Computed values

rev-vdW-DF2 predicts that MoO2Cl2 adsorbed on Cl-precovered Mo(110) with 8.0 Cl atoms per nm² (supercell area of 1.12 nm²) (remark: this method missed its lab check on clean surfaces; the layer rearranges into a higher form than its reference, and a lower one may exist; it may split as it lands) has a shift in adsorption energy vs. the clean surface (positive if weaker) of 3.47 eV. RPBE//rev-vdW-DF2 predicts that CH3CH(CH3)OH on Ru(0001) precovered with 1.3 ethylbenzene molecules per nm² (1.59 nm² cell, PhEt: ethylbenzene) (remark: the same calculation in rev-vdW-DF2 missed its lab check on clean surfaces; the clean surface's cell may differ in width) has a shift in adsorption energy vs. the clean surface (positive if weaker) of 0.20 eV.